Simulation summary

Calculations on a thin (101)-oriented layer of FePdPt4 (ca. 11 Å thick) with HSE12s yield a magnetization M of 0.88 μ_B/atom.
With vdW-DF-C09, we obtain for the tetragonal CoFe2Pd3 (1 1 0) surface (#123) (3.7 Å thin film) a magnetization M of 1.57 μ_B/atom.
Calculations on rhombohedral MnNiSe3 (#148) with HSE06 (remark: doubtful) yield a magnetization M of 0.27 μ_B/atom.
Calculations on Cr2Cu2SbS6 (C2/m) with LDA yield a magnetization M of 0.45 μ_B/atom.
Calculations on the (101) surface of Zr2TiGa2 (P4/mbm) (8.3 Å film) with r²SCAN yield a magnetization M of 0.39 μ_B/atom.
With PBEsol, we obtain for the tetragonal Bi2NiTi4 (1 0 1) surface (#140) (10.8 Å thin film) a magnetization M of 0.07 μ_B/atom.
With HSE06, we obtain for the cubic GaNiPtRh (1 1 0) surface (#216) (6.3 Å thin film) (remark: doubtful: the cells may be in different spin or electronic states, so their differences needn't come from the stated change) a magnetization M of 0.44 μ_B/atom.
Calculations on tetragonal CoTi4Zr (#123) with HSE06 yield a magnetization M of 0.07 μ_B/atom.
Calculations on a thin (110)-oriented layer of ErZn (ca. 7 Å thick, outermost erbium exchanged for lanthanum) with PBEsol yield a magnetization M of 0.45 μ_B/atom.
With r2SCAN+rVV10, we obtain for the orthorhombic Cr2GaSe8V2 (1 1 0) surface (#44) (5.0 Å thin film) a magnetization M of 0.69 μ_B/atom.
With r²SCAN, we obtain for MgFePd6 (P4/mmm) a magnetization M of 0.60 μ_B/atom.
Calculations on a sheet of MnS2O6F2 (P-3) (1 layer) with LDA+U+SOC yield a magnetization M of 0.45 μ_B/atom.
Calculations on a (100) film of Fe4Pd4Ni5 (about 9 Å thick (on the ordered crystal's own axes), with Co for the outermost Fe) with r²SCAN yield a magnetization M of 1.30 μ_B/atom.
Calculations on AgCo3CuAl3 (P4mm) with LDA yield a magnetization M of 0.39 μ_B/atom.
Calculations on a sheet of TiVSn2S8 (P2/m) (2 layers) with HSE06+D3(BJ) yield a magnetization M of 0.08 μ_B/atom.
With PBEsol, we obtain for a thin (0001)-oriented layer of cobalt (Co) (ca. 15 Å thick) a magnetization M of 1.70 μ_B/atom.
With HISS, we obtain for the (110) surface of CoPtNi3 (I4mm) (3.6 Å film) a magnetization M of 1.01 μ_B/atom.
With PBEsol, we obtain for monoclinic ordered FeSi0.5Ge0.5 (#4) a magnetization M of 0.45 μ_B/atom. Experimentally, FeSi0.5Ge0.5 (alloy, P213) has a saturation moment per atom of 0.1 μB (polycrystal, spontaneous moment).
Calculations on a thin (001)-oriented layer of Cu3NiPt2 (~11 Å thick, indexed on the ordered crystal's axes, outermost Cu replaced by Co) with r²SCAN yield a magnetization M of 0.59 μ_B/atom.
With optPBE-vdW, we obtain for orthorhombic Cu2GeMnS4 (#42) a magnetization M of 0.62 μ_B/atom.
With LDA, we obtain for the (0 0 1) surface of cubic cobalt aluminide (CoAl) (#198) (6.8 Å thin film) a magnetization M of 0.27 μ_B/atom.
With mBEEF, we obtain for the (11-20) surface of hexagonal CsVCl3 (P63/mmc) (14.4 Å film) (remark: not the ground state) a magnetization M of 0.60 μ_B/atom.
Calculations on a two-dimensional crystal of monoclinic CaCl4Mn (#10) (thickness of 2 layers) with r²SCAN yield a magnetization M of 0.83 μ_B/atom.
Calculations on rhombohedral Co2LaRu (#160) with HSE06 yield a magnetization M of 1.01 μ_B/atom.
Calculations on orthorhombic Al3Co5 (#65) with PBEsol yield a magnetization M of 0.46 μ_B/atom.
Calculations on monoclinic LiO6RuScTi (#4) with PBEsol yield a magnetization M of 0.20 μ_B/atom.
Calculations on tetragonal GaMnNiPd (#119) with MGGAC yield a magnetization M of 1.15 μ_B/atom.
Calculations on tetragonal FeKO4RbTl (#82) with PBEsol0 (remark: not the ground state) yield a magnetization M of 0.62 μ_B/atom.
With r²SCAN, we obtain for monoclinic CoPd4 (#12) (remark: doubtful: the cells may be in different spin or electronic states, so their differences needn't come from the stated change) a magnetization M of 0.67 μ_B/atom.
Calculations on monoclinic Co2FePd4Pt2 (#12) with optB86b-vdW yield a magnetization M of 0.96 μ_B/atom.
Calculations on the (100) surface of MgMnPd6 (I4mm) (9.7 Å film) with HSE06 yield a magnetization M of 0.72 μ_B/atom.
With r²SCAN, we obtain for the cubic AlCrFeW (1 1 0) surface (#216) (8.3 Å thin film) (remark: doubtful) a magnetization M of 0.71 μ_B/atom.